Simulation summary

With band alignment in G0W0 (on r²SCAN's bands), we obtain for the (100) surface of Na2(BH4)Br (I41/a) a G₀W₀ ionization energy (IE) of the lowest-energy facet of 8.84 eV and an electron affinity χ of the lowest-energy surface from G_0W_0 of 0.10 eV.
Calculations on rhombohedral La4Ni13 (No. 166) with r²SCAN, with faces that a learned potential relaxed and DFT didn't yield a nanoparticle formation energy ΔEf at a size of 5 nm, using slab models relaxed only with a machine-learned interatomic potential of -0.040 eV per atom.
With r²SCAN, we obtain for monoclinic BeGaAlGeN4 (No. 7) a mass density of 4.85 g/cc, an energy relative to competing phases of 16 meV per atom and a crystal binding energy relative to isolated atoms of 5.10 eV per atom.
With r²SCAN+rVV10, we obtain for orthorhombic LaScSe3 (No. 62) a volume per atom of 25.6 Å³ per atom.
Calculations on rhombohedral Bi12RuO20 (No. 146) (gap: HSE06, wavelength: 589, thickness: 500) with r²SCAN yield a theoretical Kane energy at the minimum direct band gap of 0.11 eV.
With r²SCAN, we obtain for Ta2Au6Al (Fmmm) a net spin moment of 0.00 Bohr magnetons per atom.
With r²SCAN+rVV10, we obtain for Li12Cu10Te11 (P1) a volume per atom of 18.8 Å³ per atom.
With r²SCAN+rVV10, we obtain for monoclinic La2Bi4O9 (No. 5) a shear modulus G of 32 GPa and an E of 85 GPa.
With r²SCAN, we obtain for an ε-tricopper antimonide(0 0 1) slab a surface formation energy of 0.35 J m-2.
With r²SCAN, we obtain for tetragonal VFe2Co3Pd6 (No. 123) a ΔHf of -0.13 eV per atom.
With r²SCAN, we obtain for cubic LiHfNiAl (No. 216) a mass density of 8.01 g/cc and a crystal binding energy relative to isolated atoms of 4.55 eV per atom.
With r²SCAN, we obtain for an orthorhombic Nd2Ru5B4(0 1 0) slab (No. 69) a work function Φ of 2.73 eV.
Calculations on Pb4PtIr3O14 (R-3m) with PBEsol yield a net spin moment of 0.00 Bohr magnetons per atom.
Calculations on Tl23Cu8MoBr48 (P-1) with r²SCAN+U+rVV10 yield a K0 of 30 GPa.
With r²SCAN, we obtain for rhombohedral Mg2HfZrN4 (No. 166) a shear modulus G of 139 GPa and an E of 335 GPa.
Calculations on monoclinic Ca10VO4(PO4)5F2 (No. 6) with r²SCAN yield a ΔHf of -3.25 eV per atom.